DFT results

Within r²SCAN+rVV10 and r²SCAN, Zn$_3$BeTe$_4$ (space group I$\bar{4}$2m) (remark: signs depend on the cell's orientation) is found to have a piezoelectric strain coefficient (d14) of 1.9 pC/N and a piezoelectric strain coefficient (d36) of 2.2 pC/N.